When Sr4Al5Zn [Amm2] is calculated with rMS-RPBEl, the computed band gap is 0.00 eV.
When Al₂Br₅IK₂ [P1, triclinic] (lattice fixed to that of K₂In₂IBr₅) is calculated with M05-2X, the computed band gap is 4.45 eV.